Calculated properties

Q: What does DFT (r2SCAN) give for Zn$_3$Al$_2$S$_6$ (zinc aluminum sulfide) (space group R3) (for T = 300 K)?
A: The lattice thermal conductivity along the a axis within a single 100 nm grain is 4.4 W/m-K, the κ$_L$ along b in a single 100 nm grain is 4.4 W/m-K and the intragrain lattice thermal conductivity along c for a grain size of 100 nm is 3.7 W/m-K.

Task: estimate the HSE06 + SOC result for electrons in NaAlSe2 (space group I4/mcm).
Answer: S at carrier concentration 1e+18 cm⁻³ and T = 600 K -381 uV/K, S at carrier concentration 1e+19 cm⁻³ and T = 600 K -193 uV/K and S at carrier concentration 1e+20 cm⁻³ and T = 600 K -61 uV/K